First-principles data

Crystal & Space group & expt. & Method & Result \\
\hline
hexagonal intermetallic UPdSn & P6$_{3}$/mmc & - & r2SCAN & mass density 12.26 g/cm3; ΔE vs. competing phases -68 meV per atom; cohesive energy 4.83 eV per atom; Fermi-level density of states 0.46 per eV per atom \\
tetragonal manganese chromium oxide MnCr$_{2}$O$_{6}$ & P4$_{2}$/mnm & - & PBE & mass density 4.95 g/cm3; ΔE vs. competing phases 14 meV per atom; cohesive energy 5.25 eV per atom; Fermi-level density of states 0.35 per eV per atom \\
trigonal niobium nitride Nb$_{2}$N & P$\bar{3}$m1 & Nb2N (phase not stated): density 8.231 g/cm³ (X-ray density) & r²SCAN+rVV10 & mass density 8.13 g/cm3; cohesive energy 7.08 eV per atom; Fermi-level density of states 0.399 per eV per atom \\
triclinic cobalt vanadium fluoride CoVF$_{9}$ & P1 & - & r²SCAN+U & mass density 3.36 g/cm3; ΔE vs. competing phases 44 meV per atom \\
tetragonal rubidium lithium sulfide RbLiS & P4/nmm & - & r2SCAN & mass density 2.93 g/cm3; ΔE vs. competing phases -29 meV per atom; cohesive energy 3.15 eV per atom \\
hexagonal chromium vanadium oxide Cr$_{2}$VO$_{7}$ & P6$_{3}$ & - & r²SCAN+U & mass density 2.81 g/cm3; ΔE vs. competing phases 14 meV per atom \\
Bi3Te3BrCl2 & P31m & - & r²SCAN+D3 & mass density 6.30 g/cm3; ΔE vs. competing phases 2 meV per atom \\
tetragonal CrHgSiF$_{6}$ & P4/m & - & r²SCAN+U & mass density 4.19 g/cm3; ΔE vs. competing phases 89 meV per atom \\